DFT results

Task: estimate the DFT-r2SCAN result for Cu3Au-type Pd3Sn.
Answer: total magnetic moment per atom 0.00 Bohr magnetons per atom

Task: estimate the DFT-r2SCAN result for tetragonal Mg4PtRh in P4/mmm.
Answer: total magnetic moment per atom 0.00 Bohr magnetons per atom